DFT results

Calculations on monoclinic MgSbSe2Br(100) (C2/m) (13.0 Å thin film) with HSE06 hybrid DFT yield a calculated minimum direct energy gap of 1.699 eV.